Simulation summary

LaCuOI2 (P21/m, monoclinic) by HSE06 -> calculated band gap 3.3 eV
TaO2F (P6/mmm, hexagonal) by HSE06 -> calculated band gap 4.5 eV; vs experimental value: TaO2F (Pm-3m): optical gap = 4.1 eV (powder, diffuse reflectance)
TiGeO4 (Pmma), ion: O, by: vacancy, directions: 1 by r2SCAN+U (on a learned potential's structures, which DFT didn't relax again where its forces were small, with any size correction from that potential's own relaxations) -> migration barrier for O by vacancies along the easiest path 0.29 eV
La3Ga3V2O12 (Ia-3d, cubic), v_Ga^{×} by r2SCAN -> change of the net moment by a vacancy 0.99 μB
PdAl2 (Fm-3m, cubic) by r2SCAN -> density 5.19 g/cm³, cohesive energy 4.40 eV/atom, states at Fermi level 0.367 per eV per atom
Y2NS (R-3m), (10-14) surface by r2SCAN -> work function 2.0 eV
Cu3Cd2Zn2Al3Te8Se2 (P1, triclinic) by r2SCAN -> shear modulus 23 GPa, Young's modulus 61 GPa
Hf2GaAs3 (P-4m2) by r2SCAN+rVV10 -> bulk modulus 123 GPa
rhombohedral perovskite LaCuO3 by HSE06 -> energy of formation -2.0 eV/atom
LaCoN (P42/mmc, tetragonal) by r2SCAN -> density 7.05 g/cm³, energy above competing phases 172 meV/atom, cohesive energy 5.33 eV/atom, states at Fermi level 0.26 per eV per atom
UB6O12 (R-3) by r2SCAN -> volume 14 Å³/atom
MgHg3S4 (P-43m) by r2SCAN+rVV10 -> density 6.32 g/cm³, energy above competing phases 54 meV/atom, cohesive energy 2.60 eV/atom